Compound	Space group	Method	Cell volume per atom [A^3/atom]
ordered Cd0.25Zn0.75O	P3m1, no. 156	DFT-PBE	13.5